Computed values

| Crystal | Case | Method | Remark | Minimum interatomic distance to La [Å] |
|---|---|---|---|---|
| an extra La atom in amorphous SiO2 with one OH group to six Si | charge +2, mean over cells' lowest sites | r2SCAN | this method missed its lab check; the glass is a bond-switching model; charge or spin leaves the guest in some cells | 2.42 |